First-principles data

compound & space group & method & minimum plasma energy over polarizations [eV] & ω_p,mid/ω_p,max (principal values) & solar absorptance of a flat surface [%] & daylight transmittance at a film thickness of 200 nm [%] & plasmonic quality factor −ε_1/ε_2 at 555 nm & reflectance R at λ = 555 nm [%] \\
\hline
Sr2LaY2Se4I2 & R-3m & r²SCAN+rVV10 & 0.14 & 1 & 57 & 6 & 0.00 & 9 \\